Simulation summary

r²SCAN+rVV10 predicts that a single molybdenum adatom on molybdenum (110) with gallium on a quarter of the top-layer lattice sites (remark: the added element's arrangement is assumed) has a distance to the nearest Mo atom (at the easiest hop's saddle) of 2.21 Å, a height above the clean surface's outermost atom (at the easiest hop's saddle) of 1.63 Å, a Bader charge (at the easiest hop's saddle) of 0.02 e and a magnitude of its Hirshfeld spin moment (at the easiest hop's saddle) of 1.34 μB.